crystal & symmetry & case & functional & remark & result \\
\hline
MgHg$_{2}$Te$_{3}$(010) slab & Cc & 13.7 Å film & r²SCAN+D3(BJ) & - & VBM depth below vacuum 5.31 eV \\
ZrSiO4 & I41/amd & Cr substituting for Zr, 1 in 6 & PBEsol & - & net spin magnetic moment per cell 2.001 μB; max. atomic spin moment m$_{s}$ 2.019 μB \\
Ni$_{3}$Cu$_{3}$Al$_{2}$ & R3m & substitutional Pt impurity at the Cu site (next to 4 Al, 1 Cu and 3 Ni), 1 in 12 & PBEsol & - & substitutional energy -0.83 eV \\
BaSr$_{2}$FeO$_{5}$(010) slab & Immm & 11.7 Å film & r2SCAN & doubtful & magnetic moment 0.44 μB/atom \\
Nb7ReRh8 & I4/mmm & middle pair & MS0 & - & density of states within about 0.4 eV of the Fermi energy 0.709 states/eV per atom \\
NaLi2Sb & Fm-3m & (110) surface, 12.0 Å film & r²SCAN+rVV10 & - & EA 2.82 eV \\
MgCdZnTe$_{3}$ & Imm2 & substitutional P impurity at the Te site (next to 2 Mg and 2 Zn), 1 in 15 & HSE06 & - & theoretical widest band gap in the vicinity of the Fermi level 2.141 eV; theoretical E$_{LUMO}$ − E$_{HOMO}$ 0.000 eV \\
BeAs2 & P21/c & - & r²SCAN+rVV10 & - & theoretical widest band gap in the vicinity of the Fermi level 0.988 eV; theoretical E$_{LUMO}$ − E$_{HOMO}$ 0.988 eV \\
ScPO$_{3}$ & R3m & - & r2SCAN & - & elastic stiffness c44 22.73 GPa; ν$_{VRH}$ 0.372; longitudinal sound velocity v$_{l}$ (polycrystalline) 6.731 km s⁻¹; transverse wave speed c$_{T}$ in a polycrystalline solid 3.038 km s⁻¹; Debye temperature from elastic wave velocities 420.6 K \\
SrPb$_{3}$Ge$_{2}$Se$_{8}$ & C2 & - & PET-OMAD-S (machine-learned potential) & - & volume per atom 27.5 Å³ per atom \\
BaZn$_{2}$Al$_{5}$ & Immm & - & PBEsol & - & formation energy -0.16 eV/atom \\
Ba$_{3}$SrNb$_{2}$O$_{9}$ & P$\bar{3}$m1 & substitutional Rb impurity at the Ba site (12-fold site), 1 in 9 & HSE06 & doubtful: it includes the strain energy of another functional's geometry & substitutional energy 5.48 eV \\
Cu$_{2}$InAlO$_{4}$ & Pmma & substitutional Ag impurity at the Cu site (site 1 of 2), 1 in 8 & mBEEF & doubtful: it includes the strain energy of another functional's geometry & substitutional energy 0.45 eV \\
TiMoC & R3m & neutral Ti vacancy defect (site 1 of 2), 24-atom cell & r²SCAN+SOC & - & density of states within about 0.4 eV of the Fermi energy 0.675 states/eV per atom \\
Ta3GeSi5 & C2 & (001) surface, 13.2 Å film & rev-vdW-DF2 & - & vacuum work function 4.71 eV \\
NaBa2RuO6 & - & (110) film, about 12 Å thick, with N for the outermost O & PBEsol & - & magnetic moment 0.00 μB/atom \\
Ca2RhZn3 & P63/mmc & - & MACE-MPA-0 (machine-learned potential) & - & volume per atom 19.2 Å³ per atom \\
Y5Pt2Ag & I4/mcm & neutral Pt vacancy, 32-atom cell & optB88-vdW & - & density of states within about 0.4 eV of the Fermi energy 1.136 states/eV per atom \\
InBiO$_{2}$(11$\bar{2}$0) slab & R$\bar{3}$m & 8.4 Å film & PBEsol & - & surface energy σ 0.92 J m⁻² \\
U$_{2}$O$_{2}$Cl$_{5}$ & Cmmm & - & HSE06+SOC & - & magnetic moment 0.28 μB/atom \\
Y$_{6}$Ga$_{2}$O & Fm$\bar{3}$m & - & r2SCAN & - & volume per atom 23.7 Å³ per atom \\
LaAuZn$_{2}$In(100) slab & I$\bar{4}$m2 & 4.4 Å film & HSE06 & - & vacuum work function 3.86 eV \\
CsPO2H2 & Pnma & (100) surface, 12.7 Å film & sX-LDA & - & theoretical band gap 5.89 eV \\
AgAuSn$_{2}$Sb$_{2}$ & Pca2$_{1}$ & - & PET-MAD-S 1.6 (machine-learned potential) & - & Voigt–Reuss–Hill shear modulus 14.10 GPa; Young's modulus (Voigt–Reuss–Hill average) 39.57 GPa; highest Γ-point phonon frequency of the simulation cell 172.5 cm⁻¹; ν$_{VRH}$ 0.404; longitudinal sound velocity v$_{l}$ (polycrystalline) 3.211 km s⁻¹; transverse wave speed c$_{T}$ in a polycrystalline solid 1.291 km s⁻¹ \\
Sn$_{3}$GeS$_{3}$Se$_{5}$ & P3m1 & substitutional In impurity at the Sn site (site 2 of 3), 1 in 12 & HSE06 & - & theoretical widest band gap in the vicinity of the Fermi level 0.545 eV; theoretical E$_{LUMO}$ − E$_{HOMO}$ 0.000 eV \\
YScInN$_{3}$ & Pmmn & substitutional Pb impurity at the In site, 1 in 8 & r2SCAN & - & cell parameter a 3.330 Å; unit cell dimension b 4.734 Å; c-axis length 9.933 Å; average bond length at the dopant site (6 nearest neighbors) 2.460 Å; relative change in volume per atom 1.112 % \\
Cs$_{3}$RbKNaAs$_{2}$ & P3m1 & - & MS1 & doubtful: it includes the strain energy of another functional's geometry & formation energy -0.32 eV/atom \\
LiAg$_{3}$Cl$_{4}$ & I$\bar{4}$2m & - & MACE-MPA-0+D3(BJ) (machine-learned potential) & - & formation energy -0.88 eV/atom \\
LiBaGaP2 & C2/m & (100) surface, 5.4 Å film & LDA & - & EA 3.09 eV \\
PtNi5 & P-3m1 & (10-10) surface, 6.6 Å film & PET-OMat-S (machine-learned potential) & - & surface energy σ 2.07 J m⁻² \\
Rb$_{2}$PbZnF$_{6}$ & Fm$\bar{3}$m & - & HSE06 & - & theoretical widest band gap in the vicinity of the Fermi level 5.473 eV; theoretical E$_{LUMO}$ − E$_{HOMO}$ 5.473 eV \\
FeCo$_{2}$B & Pna2$_{1}$ & - & SCAN+rVV10 & - & density of states within about 0.4 eV of the Fermi energy 0.699 states/eV per atom; degree of spin polarisation around E$_{F}$ -59.18 %; max. atomic spin moment m$_{s}$ 2.573 μB \\